With HSE06+D3, we obtain for triclinic C6H12N2PdS4 [P-1] (at 1.5 GPa) a calculated energy band gap of 3.34 eV.